Calculations on gaseous ScH (name: scandium monohydride) with B2GP-PLYP-D3(BJ)//ωB97X-D3(BJ) (remark: not checked against measurements; a ground state's spin is unsure) yield an adiabatic ionization potential of 6.26 eV, a vertical electron affinity EA_v of 0.53 eV and an adiabatic electron affinity of 0.65 eV.

Calculations on gaseous WH3 (name: tungsten trihydride) with CCSD(T)//ωB97X-D3(BJ) (remark: not checked against measurements; a ground state's spin is unsure) yield an ionization energy (adiabatic, cation rearranged) of 8.50 eV.

Calculations on gaseous WCl5(OEt) (name: pentachloro(ethoxo)tungsten) with PBE0-D3(BJ)//ωB97X-D3(BJ) (remark: not checked against measurements; the ion is at best metastable) yield an adiabatic ionization potential of 9.53 eV.

Calculations on gaseous CF3OCHF2 (name: difluoromethyl trifluoromethyl ether) with B2GP-PLYP-D3(BJ)//ωB97X-D3(BJ) (remark: the ion is at best metastable) yield an adiabatic ionization potential of 12.75 eV.